DFT-PBEsol run on monoclinic Al1 As4 Ga1 Sr3 in #8 (remark: doubtful: the cell and its end members may not have kept one structure) finished: enthalpy of mixing ΔH_mix from the C2/m end members Sr3Ga2As4 and Sr3Al2As4 = 1.523 meV/atom